Simulation summary

* hydroxylated m-HfO2(-111) (2.3 terminal OH/nm², 2.3 bridging OH/nm²), reaction O-H* + HfCp(NMe2)3 → O-Hf(C5H5)(NMe2)2* + HNMe2 (HfCp(NMe2)3 = (cyclopentadienyl)tris(dimethylamido)hafnium), A = 1.31 nm² per cell: HSE06-D3(BJ)//r2SCAN+rVV10 (remark: r2SCAN+rVV10 missed its lab check on barriers; a lower path may exist) activation barrier (from the adsorbed state) 0.23 eV, transition-state energy (relative to the separated reactants) -1.41 eV
* bare TiN(100), reaction MoO2Cl2 → MoO2Cl2* (between the inhibitors) at a full inhibitor layer of butanoic acid (bound by nPrCOOH → C4H7O2* + ½ H2; 5.6 per nm²), less one molecule per cell,, 1.78 nm² cell: rev-vdW-DF2//r2SCAN+rVV10 (remark: not checked against measurements; the adsorbed precursor is ionized, so this holds only at about one per cell; the top may be a constrained point on the way into the layer) activation barrier (from the adsorbed state) 0.25 eV